DFT results

amorphous-phase InGaZnO4, O atom (neighbours Ga at 1.90 Å (which has 4 O), In at 2.12 Å (5 O), In at 2.30 Å (5 O), In at 2.59 Å (6 O); 3.93 Å from the defect) at an O vacancy (charge +2; the missing O was bonded to 1 In, 1 Ga and 1 Zn; nearest metals In at 2.2 Å, Ga at 2.4 Å, Zn at 2.7 Å, Zn at 2.8 Å and In at 3.2 Å), 1 eV smearing, energy calibration from the experimental ZnO peak position by r2SCAN with half a core hole (remark: such values missed their lab check; a learned potential made the glass) -> photon energy at which the O K-edge absorption cross section first reaches 0.25 Mb 531.82 eV, O K-edge XAS intensity-weighted average energy (IWAE, 528–548 eV) 538.15 eV, position of the 1st of 2 absorption peaks at the O K edge 534.2 eV, absorption peak position E_peak at the O K edge (peak 2 of 2) 536.8 eV